Computed values

Crystal & Symmetry & Case & Theory & Remark & Result \\
\hline
Cs2GeBr6 & Fm-3m & - & HSE06 & doubtful & mh* (harmonic average over directions) 1.564 m_e \\
trigonal SrBeSbH & P3m1, No. 156 & - & PBEsol & - & mh* (harmonic average over directions) 0.630 m_e; isotropic shear modulus μ (Hill approximation) 42.77 GPa; Hill Young's modulus EH 101.2 GPa; elastic modulus C11 130.7 GPa; elastic modulus C12 26.21 GPa \\
orthorhombic BeZnTe2 & Pna21, No. 33 & - & r2SCAN & - & mh* (harmonic average over directions) 0.343 m_e \\
CsNa4LiBi2 & P3m1 & - & TASK & - & mh* (harmonic average over directions) 0.781 m_e \\
Ge2O3 & R-3 & sheet, 2 layers & mBEEF & - & mh* (harmonic average over directions) 1.612 m_e \\
tetragonal CaZnSiGeN4 & I-4, No. 82 & - & N12 & doubtful & mh* (harmonic average over directions) 1.888 m_e \\
BeAg2Cl4 & I-42m & - & PBEsol & doubtful & mh* (harmonic average over directions) 1.298 m_e \\
Sr6TeSe2I6 & C2/m & - & r2SCAN+D3(BJ) & - & mh* (harmonic average over directions) 0.725 m_e; E_mix (ref. Sr2TeI2 and Sr2SeI2, both R-3m) 5.073 meV/atom \\